DFT results

| crystal | symmetry | case | method | remark | result |
|---|---|---|---|---|---|
| wurtzite AlN | P6₃mc, no. 186 | Sc replacing Al paired with a native N interstitial (Sc_Al–Nᵢ), charge 0, spin 1/2, about Cs symmetry, nucleus: N with 4 Al at 1.87 to 1.91 Å, 3.01 Å from the atom with the most spin, mean of 2 alike | r2SCAN on HSE06 geometries | - | quadrupole coupling eQVzz/h of ¹⁴N 0.26 MHz; net spin on the atom (in its Voronoi cell) 0.013 electrons |
| c-BN | - | interstitial H atom paired with an interstitial H atom (Hᵢ–Hᵢ), charge +1, spin 1/2, about C3v symmetry, nucleus: N with 4 B at 1.51 to 1.57 Å, 3.07 Å from the atom with the most spin, mean of 3 alike | r2SCAN on HSE06 geometries | this charge is never the stable one; the sign means little, as η is near 1 | quadrupole coupling eQVzz/h of ¹⁴N 0.11 MHz |